| compound | symmetry | system | method | remark | result | measured |
|---|---|---|---|---|---|---|
| cubic perovskite BaZrO3 | - | - | revPBE+D3 | - | elastic constant C33 302 GPa; elastic constant C44 84.7 GPa; elastic constant C66 84.7 GPa | - |
| Sr(NO3)2 | Pa-3 | - | PBE0 | - | formation energy -1.1 eV per atom | formation enthalpy -975.9 kJ/mol (298 K) |
| lithium zirconium fluoride Li2ZrF6 | P-31m | - | MS2 | - | formation energy -3.4 eV per atom | - |
| zircon-type YCrO4 | - | - | revPBE | - | spin moment of Cr 0.76 μB | - |
| beryllium aluminum oxide BeAl6O10 | P21/c | - | revPBE | - | formation energy -2.8 eV per atom | BeAl6O10 (phase not stated): formation enthalpy -1344.9 kcal/mol (298 K) |
| calcite-type FeBO3 | - | cell and ions relaxed in r2SCAN+U | G0W0@r²SCAN | - | calculated band gap 3.3 eV | - |
| molybdenum germanide Mo5Ge3 | P63/mcm | - | r²SCANh | in its own antiferromagnetic order | net magnetic moment 0.0 μB per atom | - |
| cobalt niobium oxide CoNb2O6 | Pbcn | - | PBE0 | - | calculated band gap 4.6 eV | - |